Calculated properties

compound & space group & case & method & remark & isotropic ¹⁰³Rh hyperfine coupling a [MHz] & anisotropic ¹⁰³Rh hyperfine constant b (A∥ = a + 2b) [MHz] \\
\hline
rutile GeO₂ & P4₂/mnm & Rh at the Ge position (Rh(Ge)), charge 0, spin 1/2, about D2h symmetry, nucleus: Rh with 6 O at 1.93 to 1.95 Å, part of the defect and with the most spin & r²SCAN on HSE06 geometries & transition-metal guests' couplings missed their lab check; the orbital term is left out, and may be large & 40.4 & 19.8 \\
GaN & - & Rh interstitial (Rhᵢ), charge 0, spin 1/2, about C1 symmetry, nucleus: Rh with 3 N at 1.92 to 2.29 Å and 5 Ga at 2.21 to 2.62 Å, part of the defect and with the most spin & HSE & transition-metal guests' couplings missed their lab check; the orbital term is left out, and may be large & 38.9 & 19.8 \\